Calculated properties

compound  space group  system  functional  cell volume per atom [A^3/atom]
Y6InAlN8  C2/m  +1.5% uniaxial strain along [100]  GGA-PBEsol  13.5
magnesium zinc oxide (MgZnO2)  P4/mmm  -1.5% [110] uniaxial strain  PET-OMat-S (machine-learned potential)  9.9